Task: estimate the HSE06 on r2SCAN geometries result for an O atom (bonded to 2 In, 1 Ga and 1 Zn; 3.97 Å from the defect) at an O vacancy (charge 0; the missing O was bonded to 2 Ga and 2 Zn; nearest metals Ga at 1.5 Å, Ga at 1.6 Å, Zn at 2.5 Å, Zn at 3.3 Å and Zn at 3.6 Å) in amorphous InGaZnO4 of low density (5.24 g/cm³) (remark: such values missed their lab check; a learned potential made the glass).
Answer: electric quadrupole coupling constant C_Q of the O-17 nucleus 3.06 MHz